{"compound": "AFI-type SiO2 at 370 K and 3 bar", "system": "SF6 alone", "method": "Our DFT code (PBE-D4)", "heat of adsorption [kJ/mol]": 41.3, "barrier through the crystal [RT]": 0.842}
{"compound": "AlPO4 with ATO topology at 320 K and 3.5 bar", "system": "CF4 alone", "method": "VASP (rev-vdW-DF2)", "heat of adsorption [kJ/mol]": 33.5}
{"compound": "zeolitic SiGeO4 (IZA code STF) under 6 bar at 345 K", "system": "Cl2 alone", "method": "VASP (PBE-D3)", "heat of adsorption [kJ/mol]": 33.9, "barrier through the crystal [RT]": 1.79, "log10 of the Henry constant in mmol/(g bar)": 1.29}